Calculated properties

## alpha-quartz silicon(IV) oxide, pair made of an Al atom occupying a Si lattice site and an interstitial H atom, charge -1, spin 1/2, about C1 symmetry, nucleus: O with 1 Si at 1.57 Å and 1 Al at 1.73 Å, 2.24 Å from the atom with the most spin
PBEsol on HSE06 geometries results
remark: this charge is never the stable one
Fermi contact hyperfine coupling a_iso of ¹⁷O: -46.2 MHz
b(¹⁷O) in A∥ = a + 2b: -6.25 MHz
oxygen-17 quadrupole coupling constant (QCC): -3.47 MHz
N↑ − N↓ in the atom's Voronoi cell: 0.039 electrons

## non-crystalline InGaZnO4, O atom (bonded to 2 In and 1 Ga; to 2 In, 1 Ga and 1 Zn without the defect; 2.74 Å from the defect) at an O vacancy holding one H (charge +1; as H on metal; the missing O was bonded to 2 In and 2 Zn; nearest metals Zn at 1.9 Å, In at 2.0 Å, In at 2.4 Å, Zn at 2.5 Å and Zn at 3.8 Å)
HSE06 on r2SCAN geometries results
remark: such values missed their lab check; a learned potential made the glass
NQCC C_Q for ¹⁷O: 5.25 MHz